DFT results

According to r2SCAN + T-matrix and Boltzmann transport, C on O's site in MgO (Fm-3m) (charge -2, no free-carrier scattering, 1e20 defects/cm³) (remark: this method missed its lab check on dopants that give free carriers; the defect's scattering is probably a little low) has an average rate of phonon scattering by defects at 2 THz of 0.083 ns⁻¹, an average rate of phonon scattering by defects at 3 THz of 0.47 ns⁻¹, an average rate of phonon scattering by defects at 4 THz of 2.6 ns⁻¹, an average rate of phonon scattering by defects at 6 THz of 45 ns⁻¹, an average rate of phonon scattering by defects at 8 THz of 160 ns⁻¹ and an average rate of phonon scattering by defects at 12 THz of 160 ns⁻¹. According to r2SCAN ΔSCF on r2SCAN+rVV10 geometries, a surface O atom (bonded to Zn and 2 In, and to Mg of the adsorbate; 1.8 Å below the adsorbate-free surface's top heavy atom) beside reacted MgCp2 (split into C5H5Mg (on O and Zn) and C5H5 (on In)) on bare a-InGaZnO4 (coverage 0.86 × 10¹⁴ cm⁻²) (remark: its lab check passed, but had no case like this; one small patch, and a learned potential made the glass; other products may be lower) has an O 1s BE (vs. E_vac of the adsorbate-free surface, one-point calibration to experiment) of 535.84 eV, an O 1s binding energy shift relative to the substrate peak of -0.20 eV, an initial-state term of ΔE_B(O 1s) relative to the substrate line of 0.03 eV and a final-state contribution to the O 1s core-level shift relative to the substrate peak of -0.23 eV. According to rev-vdW-DF2//r2SCAN+rVV10, the reaction [C2H3O2]* + MoCl5 → Cl* + [C2H3O2]MoCl4* at a full inhibitor layer of acetic acid (bound by AcOH + OH* → C2H3O2* + H2O; 3.9 per nm²), less one molecule per cell, on a-Ta2O5 with a surface OH coverage of 4.7 per nm² (1.27 nm² periodic slab model) (remark: not checked against measurements; in the adsorbed product the ligand only bridges to the surface; one patch of a glass that a learned potential made; other bonds change too; the slab has a lower form) has a ΔE_rxn (separated reactants → adsorbed products) of -1.28 eV. According to ωB97M-V//ωB97X-D3(BJ), the gas-phase ligand exchange Rh(acac)(cod) + Al(CH3)3 → Rh(CH3)(cod) + Al(acac)(CH3)2 (acac: acetylacetonate, cod: 1,5-cyclooctadiene) (remark: not checked against measurements) has a reaction enthalpy ΔH_r (298 K) of -52.1 kJ/mol, a ΔG_rxn (100 °C, 1 bar) of -56.5 kJ/mol, a ΔG_rxn (200 °C, 1 bar) of -58.8 kJ/mol, a ΔG_rxn (300 °C, 1 bar) of -61.2 kJ/mol and a ΔG_rxn (400 °C, 1 bar) of -63.7 kJ/mol. According to PBEsol + non-self-consistent spin-orbit coupling on rescaled r2SCAN geometries, a free-standing 1.09 nm thick (110) film of cubic iridium (Fm-3m) (conduction along [001] at 300 K, 8 atomic planes thick) (remark: not checked against measurements; a lower magnetic state may have been missed; functionals differ widely on its moments) has a Sharvin conductance per unit width with E_F shifted by -0.2 eV of 14.1 G₀/nm, a Sharvin conductance per unit width with E_F shifted by -0.1 eV of 15.3 G₀/nm, a Sharvin conductance per unit width with E_F shifted by +0.1 eV of 14.1 G₀/nm and a Sharvin conductance per unit width with E_F shifted by +0.2 eV of 14.6 G₀/nm. According to r2SCAN meta-GGA, Co substituting for Al at the Σ3 (111)[1-10] symmetric tilt grain boundary in CsCl-type NiAl (1.76 solute atoms per nm²) (remark: not checked against measurements) has an E_seg (best site, relative to the matching site in bulk NiAl, negative if bound) of -0.07 eV. According to r2SCAN + spin-orbit coupling + Boltzmann transport with a constant mean free path, B1 lanthanum antimonide (crystal structure from r2SCAN) (remark: the same calculation in r2SCAN missed its lab check; without dispersion, so weakly bound layers or chains may lie too far apart; its Fermi surface is small, so slight doping could change this greatly) has an ordinary R_H at 295 K (low-field limit, negative if electron-like) of -75.3 ×10⁻¹⁰ m³/C. At the r2SCAN-D4/SMD//B3LYP-D4 level, the reaction SiF3-OSiH3 + HO2⁻ (aq, Si-O cleavage, anion O-O bond kept, SiO2 cluster model) (associative pathway, 3 additional explicit waters, etchant concentration 1 mol/L) (remark: this method missed its lab check; the change with temperature is unreliable) shows a log10(k_Eyring/s⁻¹) per bond at 80 °C with 1 mol/L etchant of 5.5.